DFT results

Formula & Case & Functional & Remark & Overall energy of reaction per atom etched [eV] \\
\hline
ZrO$_2$($\bar{1}$11) (monoclinic, fluorinated surface, 18.0 F/nm²) & reaction Zr* + 4 F* + CH3CN(g) → Zr vacancy + ZrF4(CH3CN)(g) at a top Zr atom (originally bonded to 6 F; already out on the surface, 6.4 Å from its lattice site), in a rebuilt form of the surface, 1.33 nm² cell & rev-vdW-DF2//r2SCAN+rVV10 & not checked against measurements; the surface has many rebuilt forms, and lower ones may exist; the surface is metastable, as it has a lower form & 1.30 \\
amorphous-state ZrF$_4$ & reaction Zr* + 4 F* + 2 SiI4(g) → Zr vacancy + ZrF2I2(g) + 2 SiFI3(g) at a top Zr atom (originally bonded to 6 F), 1.39 nm² cell & rev-vdW-DF2//r2SCAN+rVV10 & r2SCAN+rVV10 missed its lab check on which materials etch; one site of one small amorphous model & 2.11 \\